DFT results

a-InGaZnO4 (low density, 5.24 g/cc), In atom (neighbours O at 2.10, 2.10, 2.12, 2.19 and 2.23 Å; nearest metal Zn at 2.98 Å; 3.66 Å from the defect) at an O vacancy holding one H (charge 0; as H on metal; the missing O was bonded to 1 In, 1 Ga and 1 Zn; nearest metals Zn at 1.9 Å, In at 2.3 Å, Ga at 3.2 Å, In at 3.7 Å and In at 3.8 Å) by LAK on r²SCAN geometries (remark: a learned potential made the glass; it may ionize in a larger cell; this form is never the stable one in HSE06) → s-orbital spin population in the atom's PAW sphere 0.015 electrons, α minus β p-electron population in the atom's PAW sphere 0.003 electrons, d-orbital spin population in the atom's PAW sphere 0.000 electrons